| Crystal | System | Method | Remark | ΔE<sub>seg</sub> from a substitutional site in bulk NiAl (negative = attractive) [eV] |
|---|---|---|---|---|
| Cu on the Ni sublattice at the Σ9 (221)[1-10] symmetric tilt GB of CsCl-ordered NiAl | substituting on the most compressed Ni site, one solute atom per 0.74 nm² | DFT-r2SCAN | not checked against measurements | -0.36 |